Calculated properties

Within DFT-PBE, a sheet of MoTe2 (+6% biaxial strain in its plane) is found to have a mean NN distance of 2.777 angstrom, a thickness between the outermost atoms of 3.990 angstrom, a distance from molybdenum to the closest atom in its first coordination shell of 2.728 angstrom and a d_max from Mo to its first coordination shell of 3.054 angstrom. rhombohedral aluminum carbide (R-3m, rhombohedral) (+4.5% (0001) biaxial strain) was studied in DFT-PBE, where its out-of-plane strain normal to (0001) equals -1.262 %. Within DFT-PBEsol, tetragonal rutile vanadium dioxide (+2.4% (001) biaxial strain) is found to have a near-Fermi-level density of states (DOS, window half-width ≈ 0.2 eV) of 0.567 states/eV per atom, a maximum spin magnetic moment on a single atom of 0.960 μ_B and a mean in-plane stress (negative in compression) of 9.744 GPa. Within DFT-PBE, ZrTi7N4 (Amm2, orthorhombic) is found to have a d_max from Ti to its first coordination shell of 2.130 angstrom.